Calculated properties

r²SCAN gives Hf and Si on each other's sites in Hf5 Si4 (P4_12_12, No. 92) (charge: 0) (remark: ends as another defect, in which an exchanged atom lies far from the site that it was given) an antisite pair formation energy (nearby sites) of 3.71 eV.
r²SCAN predicts that La and Ta on each other's sites in La1 O19 Ta7 (P-6c2, No. 188) (charge: 0) has an antisite pair formation energy (nearby sites) of 2.93 eV.
r²SCAN gives C and N on each other's sites in Ti6CN2 (P42/mnm) (charge: 0) an antisite pair formation energy (nearby sites) of 0.04 eV.
r²SCAN+rVV10 gives Lu and Nb on each other's sites in Cl18 Lu1 Nb6 (R-3, No. 148) (charge: 0) an antisite pair formation energy (nearby sites) of 3.03 eV.
r²SCAN gives Al and Ti on each other's sites in Al1 Au2 Ti1 (Fm-3m, No. 225) (charge: 0) an antisite pair formation energy (nearby sites) of 0.58 eV.
r²SCAN+rVV10 predicts that Bi and Sc on each other's sites in rock-salt ScBi (charge: 0) has an antisite pair formation energy (nearby sites) of 6.90 eV.
r²SCAN predicts that Fe and Si on each other's sites in Fe2 Si2 Yb1 (I4/mmm, No. 139) (charge: 0) has an antisite pair formation energy (nearby sites) of 2.11 eV.
r²SCAN gives In and Ni on each other's sites in CoSn-type NiIn (charge: 0) an antisite pair formation energy (nearby sites) of 2.18 eV.
r²SCAN predicts that Ti and Zr on each other's sites in ZrTi3N4 (Pm-3m) (charge: 0) has an antisite pair formation energy (nearby sites) of -0.47 eV.
r²SCAN gives Ge and Sc on each other's sites in Ge1 O5 Sc2 (C2/c, No. 15) (charge: 0) an antisite pair formation energy (nearby sites) of 1.75 eV.
r²SCAN predicts that F and O on each other's sites in tetragonal YOF (charge: 0) has an antisite pair formation energy (nearby sites) of 0.29 eV.
r²SCAN+rVV10 gives Ga and Sb on each other's sites in GaSb-I (charge: 0) an antisite pair formation energy (nearby sites) of 1.40 eV.
r²SCAN gives Ca and Zn on each other's sites in As1 Ca2 P1 Zn1 (Cmc2_1, No. 36) (charge: 0) an antisite pair formation energy (nearby sites) of 2.50 eV.
r²SCAN gives Co and In on each other's sites in Co2 In1 Y1 (Pmma, No. 51) (charge: 0) an antisite pair formation energy (nearby sites) of 1.23 eV.
r²SCAN+U predicts that Co and V on each other's sites in Co2V2O7 (P21/c) (charge: 0) has an antisite pair formation energy (nearby sites) of 1.98 eV.
r²SCAN+U gives As and Co on each other's sites in As2 Ba1 Co2 O8 (R-3, No. 148) (charge: 0) an antisite pair formation energy (nearby sites) of 4.81 eV.
r²SCAN gives Ni and Zr on each other's sites in Ni1 P1 Zr4 (P4/mcc, No. 124) (charge: 0) an antisite pair formation energy (nearby sites) of 2.51 eV.
r²SCAN predicts that Fe and Ge on each other's sites in ZrFe6Ge4 (R-3m) (charge: 0) has an antisite pair formation energy (nearby sites) of 1.98 eV.
r²SCAN predicts that Ti and Y on each other's sites in YTiSi (P4/nmm) (charge: 0) has an antisite pair formation energy (nearby sites) of 2.01 eV.
r²SCAN+rVV10 gives Ge and Te on each other's sites in Ge4 Se1 Te3 (R3m, No. 160) (charge: 0) an antisite pair formation energy (nearby sites) of 1.23 eV.
r²SCAN+rVV10 predicts that Sb and Se on each other's sites in Sb1 Se2 (C2/m, No. 12) (charge: 0) has an antisite pair formation energy (nearby sites) of 1.49 eV.
r²SCAN predicts that Al and Y on each other's sites in Y10NiAl3 (P63/mmc) (charge: 0) has an antisite pair formation energy (nearby sites) of 0.87 eV.
r²SCAN predicts that Co and Pt on each other's sites in Co1 Pt5 (Cmmm, No. 65) (charge: 0) has an antisite pair formation energy (nearby sites) of 0.27 eV.
r²SCAN+rVV10 gives Cd and Mg on each other's sites in Cd3 Mg1 Te4 (P-43m, No. 215) (charge: 0) an antisite pair formation energy (nearby sites) of -0.01 eV.
r²SCAN predicts that Ga and Pd on each other's sites in Ca2 Ga1 Pd2 (C2/c, No. 15) (charge: 0) has an antisite pair formation energy (nearby sites) of 0.98 eV.
r²SCAN predicts that Ag and Cd on each other's sites in Ag2CdGeS4 (Pmn21) (charge: 0) has an antisite pair formation energy (nearby sites) of 0.20 eV.
r²SCAN predicts that Sc and Sr on each other's sites in O6 Sc2 Sr3 (I4/mmm, No. 139) (charge: 0) has an antisite pair formation energy (nearby sites) of 2.34 eV.
r²SCAN predicts that Pr and Zn on each other's sites in PrZn3P3 (P63/mmc) (charge: 0) has an antisite pair formation energy (nearby sites) of 2.03 eV.
r²SCAN predicts that Pt and V on each other's sites in Cu3Au-type VPt3 (charge: 0) has an antisite pair formation energy (nearby sites) of 1.11 eV.
r²SCAN predicts that S and Zr on each other's sites in ZrS (P4/nmm) (charge: 0) has an antisite pair formation energy (nearby sites) of 3.75 eV.
r²SCAN gives Ni and V on each other's sites in Ni1 P1 V1 (Pnma, No. 62) (charge: 0) an antisite pair formation energy (nearby sites) of 1.28 eV.
r²SCAN gives Hf and Zr on each other's sites in Au2 Hf1 Zr1 (P4mm, No. 99) (charge: 0) an antisite pair formation energy (nearby sites) of 0.00 eV.